Simulation summary

[an optimally tuned hybrid (PBE-based, with a spin-orbit correction)] trigonal CdSnTeO6 [P312, #149]: computed optimally tuned hybrid-functional separation between the lowest direct gap and the fundamental gap = 0.46 eV